{"compound": "HfAs₂", "space_group": "Pnma", "system": "r2SCAN structure, axes b < a < c", "method": "PBEsol", "areal ballistic conductance for transport normal to the (001) plane [×10¹⁵ S/m²]": 0.0519, "areal ballistic conductance for transport normal to the (100) plane [×10¹⁵ S/m²]": 0.102, "areal ballistic conductance for transport normal to the (010) plane [×10¹⁵ S/m²]": 0.0653, "areal ballistic conductance for transport normal to the (110) plane [×10¹⁵ S/m²]": 0.0773, "areal ballistic conductance for transport normal to the (101) plane [×10¹⁵ S/m²]": 0.0902, "areal ballistic conductance for transport normal to the (011) plane [×10¹⁵ S/m²]": 0.0643}
{"compound": "CaZn₂Al₂", "space_group": "I4/mmm", "method": "r²SCAN + spin-orbit coupling", "remark": "not checked against measurements", "areal ballistic conductance for transport normal to the (001) plane [×10¹⁵ S/m²]": 0.569, "areal ballistic conductance for transport normal to the (100) plane [×10¹⁵ S/m²]": 0.633, "areal ballistic conductance for transport normal to the (110) plane [×10¹⁵ S/m²]": 0.634, "areal ballistic conductance for transport normal to the (101) plane [×10¹⁵ S/m²]": 0.657, "areal ballistic conductance for transport normal to the (111) plane [×10¹⁵ S/m²]": 0.642, "orientation-averaged ballistic conductance per unit area [×10¹⁵ S/m²]": 0.637}
{"compound": "La3Pt3Bi4", "space_group": "I-43d", "system": "r2SCAN structure", "method": "LAK", "remark": "without dispersion, so weakly bound layers or chains may lie too far apart", "areal ballistic conductance for transport normal to the (001) plane [×10¹⁵ S/m²]": 0.193, "areal ballistic conductance for transport normal to the (110) plane [×10¹⁵ S/m²]": 0.182, "areal ballistic conductance for transport normal to the (111) plane [×10¹⁵ S/m²]": 0.184}
{"compound": "YPdSi", "space_group": "Pmmn", "system": "r2SCAN structure, axes a < c < b", "method": "LAK", "areal ballistic conductance for transport normal to the (001) plane [×10¹⁵ S/m²]": 0.199, "areal ballistic conductance for transport normal to the (100) plane [×10¹⁵ S/m²]": 0.383, "areal ballistic conductance for transport normal to the (010) plane [×10¹⁵ S/m²]": 0.268, "areal ballistic conductance for transport normal to the (110) plane [×10¹⁵ S/m²]": 0.370, "areal ballistic conductance for transport normal to the (101) plane [×10¹⁵ S/m²]": 0.345, "areal ballistic conductance for transport normal to the (011) plane [×10¹⁵ S/m²]": 0.238}
{"compound": "LaNiSi₂", "space_group": "Cmcm", "system": "r2SCAN structure, axes c < a < b", "method": "HSE06", "areal ballistic conductance for transport normal to the (111) plane [×10¹⁵ S/m²]": 0.521}
{"compound": "BaIn", "space_group": "Cmcm", "system": "r2SCAN structure, axes c < a < b", "method": "r2SCAN", "areal ballistic conductance for transport normal to the (001) plane [×10¹⁵ S/m²]": 0.122, "areal ballistic conductance for transport normal to the (100) plane [×10¹⁵ S/m²]": 0.121, "areal ballistic conductance for transport normal to the (010) plane [×10¹⁵ S/m²]": 0.108, "areal ballistic conductance for transport normal to the (110) plane [×10¹⁵ S/m²]": 0.122, "areal ballistic conductance for transport normal to the (101) plane [×10¹⁵ S/m²]": 0.130, "areal ballistic conductance for transport normal to the (011) plane [×10¹⁵ S/m²]": 0.122}
{"compound": "SrPd₂P₂", "space_group": "I4/mmm", "system": "r2SCAN structure", "method": "PBEsol", "areal ballistic conductance for transport normal to the (001) plane [×10¹⁵ S/m²]": 0.644, "areal ballistic conductance for transport normal to the (100) plane [×10¹⁵ S/m²]": 0.481, "areal ballistic conductance for transport normal to the (110) plane [×10¹⁵ S/m²]": 0.487, "areal ballistic conductance for transport normal to the (101) plane [×10¹⁵ S/m²]": 0.517, "areal ballistic conductance for transport normal to the (111) plane [×10¹⁵ S/m²]": 0.501}
{"compound": "ZrSiTe", "space_group": "P4/nmm", "system": "r2SCAN structure", "method": "r²SCAN + spin-orbit coupling", "remark": "without dispersion, so weakly bound layers or chains may lie too far apart", "areal ballistic conductance for transport normal to the (001) plane [×10¹⁵ S/m²]": 0.0732, "areal ballistic conductance for transport normal to the (100) plane [×10¹⁵ S/m²]": 0.318, "areal ballistic conductance for transport normal to the (110) plane [×10¹⁵ S/m²]": 0.302, "areal ballistic conductance for transport normal to the (101) plane [×10¹⁵ S/m²]": 0.302, "areal ballistic conductance for transport normal to the (111) plane [×10¹⁵ S/m²]": 0.293}
{"compound": "Au₃Cd", "space_group": "Pm-3m", "system": "r2SCAN structure", "method": "r2SCAN", "areal ballistic conductance for transport normal to the (001) plane [×10¹⁵ S/m²]": 0.835, "areal ballistic conductance for transport normal to the (110) plane [×10¹⁵ S/m²]": 0.876, "areal ballistic conductance for transport normal to the (111) plane [×10¹⁵ S/m²]": 0.849}
{"compound": "TaNiTe₂", "space_group": "Pmna", "system": "r2SCAN structure, axes c < b < a", "method": "HSE06", "remark": "without dispersion, so weakly bound layers or chains may lie too far apart", "areal ballistic conductance for transport normal to the (111) plane [×10¹⁵ S/m²]": 0.221}
{"compound": "La₅Ru₃Al₂", "space_group": "I2₁3", "system": "r2SCAN structure", "method": "LAK", "areal ballistic conductance for transport normal to the (001) plane [×10¹⁵ S/m²]": 0.246, "areal ballistic conductance for transport normal to the (110) plane [×10¹⁵ S/m²]": 0.242, "areal ballistic conductance for transport normal to the (111) plane [×10¹⁵ S/m²]": 0.243}
{"compound": "palladosilicide (Pd₂Si)", "method": "TASK", "remark": "not checked against measurements", "areal ballistic conductance for transport normal to the (0001) plane [×10¹⁵ S/m²]": 0.482, "areal ballistic conductance for transport normal to the (10-10) plane [×10¹⁵ S/m²]": 0.363, "areal ballistic conductance for transport normal to the (11-20) plane [×10¹⁵ S/m²]": 0.372, "areal ballistic conductance for transport normal to the (10-11) plane [×10¹⁵ S/m²]": 0.445, "orientation-averaged ballistic conductance per unit area [×10¹⁵ S/m²]": 0.405}
{"compound": "Ca₃Ni₇B₂", "space_group": "R-3m", "system": "r2SCAN structure", "method": "HSE06", "areal ballistic conductance for transport normal to the (0001) plane [×10¹⁵ S/m²]": 0.236, "areal ballistic conductance for transport normal to the (10-10) plane [×10¹⁵ S/m²]": 0.180, "areal ballistic conductance for transport normal to the (11-20) plane [×10¹⁵ S/m²]": 0.180, "areal ballistic conductance for transport normal to the (10-11) plane [×10¹⁵ S/m²]": 0.183}
{"compound": "Al₆Re", "space_group": "Cmcm", "system": "r2SCAN structure, axes b < a < c", "method": "r2SCAN", "areal ballistic conductance for transport normal to the (111) plane [×10¹⁵ S/m²]": 0.258}
{"compound": "Ni₂SnP", "space_group": "Pnma", "system": "r2SCAN structure, axes b < c < a", "method": "LAK", "areal ballistic conductance for transport normal to the (001) plane [×10¹⁵ S/m²]": 0.335, "areal ballistic conductance for transport normal to the (100) plane [×10¹⁵ S/m²]": 0.388, "areal ballistic conductance for transport normal to the (010) plane [×10¹⁵ S/m²]": 0.607, "areal ballistic conductance for transport normal to the (110) plane [×10¹⁵ S/m²]": 0.616, "areal ballistic conductance for transport normal to the (101) plane [×10¹⁵ S/m²]": 0.347, "areal ballistic conductance for transport normal to the (011) plane [×10¹⁵ S/m²]": 0.565}
{"compound": "TaRhP", "space_group": "Pnma", "system": "r2SCAN structure, axes b < a < c", "method": "LAK", "areal ballistic conductance for transport normal to the (111) plane [×10¹⁵ S/m²]": 0.470}
{"compound": "Mo", "space_group": "Im-3m", "method": "PBEsol", "remark": "not checked against measurements", "areal ballistic conductance for transport normal to the (001) plane [×10¹⁵ S/m²]": 1.31, "areal ballistic conductance for transport normal to the (110) plane [×10¹⁵ S/m²]": 1.23, "areal ballistic conductance for transport normal to the (111) plane [×10¹⁵ S/m²]": 1.29, "orientation-averaged ballistic conductance per unit area [×10¹⁵ S/m²]": 1.28}
{"compound": "D022 Al₃V", "system": "D022 structure", "method": "PBEsol", "remark": "not checked against measurements", "areal ballistic conductance for transport normal to the (001) plane [×10¹⁵ S/m²]": 0.123, "areal ballistic conductance for transport normal to the (100) plane [×10¹⁵ S/m²]": 0.0968, "areal ballistic conductance for transport normal to the (110) plane [×10¹⁵ S/m²]": 0.0935, "areal ballistic conductance for transport normal to the (101) plane [×10¹⁵ S/m²]": 0.106, "areal ballistic conductance for transport normal to the (111) plane [×10¹⁵ S/m²]": 0.0998, "orientation-averaged ballistic conductance per unit area [×10¹⁵ S/m²]": 0.109}
{"compound": "YAuPb", "space_group": "F-43m", "system": "r2SCAN structure", "method": "PBEsol", "remark": "its Fermi surface is small, so slight doping could change this greatly; it has a gap, or nearly one, in some functional, so may be no metal", "areal ballistic conductance for transport normal to the (001) plane [×10¹⁵ S/m²]": 0.0201, "areal ballistic conductance for transport normal to the (110) plane [×10¹⁵ S/m²]": 0.0212, "areal ballistic conductance for transport normal to the (111) plane [×10¹⁵ S/m²]": 0.0213}
{"compound": "ZrNiSi", "space_group": "Pnma", "system": "r2SCAN structure, axes b < a < c", "method": "r2SCAN", "areal ballistic conductance for transport normal to the (001) plane [×10¹⁵ S/m²]": 0.0828, "areal ballistic conductance for transport normal to the (100) plane [×10¹⁵ S/m²]": 0.0635, "areal ballistic conductance for transport normal to the (010) plane [×10¹⁵ S/m²]": 0.0926, "areal ballistic conductance for transport normal to the (110) plane [×10¹⁵ S/m²]": 0.0881, "areal ballistic conductance for transport normal to the (101) plane [×10¹⁵ S/m²]": 0.0773, "areal ballistic conductance for transport normal to the (011) plane [×10¹⁵ S/m²]": 0.0915}
{"compound": "Ta₂Be₁₇", "space_group": "R-3m", "system": "r2SCAN structure", "method": "PBEsol", "areal ballistic conductance for transport normal to the (0001) plane [×10¹⁵ S/m²]": 0.506, "areal ballistic conductance for transport normal to the (10-10) plane [×10¹⁵ S/m²]": 0.471, "areal ballistic conductance for transport normal to the (11-20) plane [×10¹⁵ S/m²]": 0.467, "areal ballistic conductance for transport normal to the (10-11) plane [×10¹⁵ S/m²]": 0.484}
{"compound": "Zr3Te", "space_group": "I-4", "system": "r2SCAN structure", "method": "HSE06", "areal ballistic conductance for transport normal to the (001) plane [×10¹⁵ S/m²]": 0.112, "areal ballistic conductance for transport normal to the (100) plane [×10¹⁵ S/m²]": 0.172, "areal ballistic conductance for transport normal to the (110) plane [×10¹⁵ S/m²]": 0.175, "areal ballistic conductance for transport normal to the (101) plane [×10¹⁵ S/m²]": 0.131, "areal ballistic conductance for transport normal to the (111) plane [×10¹⁵ S/m²]": 0.142}
{"compound": "LaZn₂", "space_group": "Imma", "system": "r2SCAN structure, axes a < c < b", "method": "r²SCAN + spin-orbit coupling", "areal ballistic conductance for transport normal to the (111) plane [×10¹⁵ S/m²]": 0.520}
{"compound": "L12 Ni3Sn", "space_group": "Pm-3m", "system": "r2SCAN structure", "method": "r²SCAN + spin-orbit coupling", "areal ballistic conductance for transport normal to the (001) plane [×10¹⁵ S/m²]": 0.234, "areal ballistic conductance for transport normal to the (110) plane [×10¹⁵ S/m²]": 0.257, "areal ballistic conductance for transport normal to the (111) plane [×10¹⁵ S/m²]": 0.255}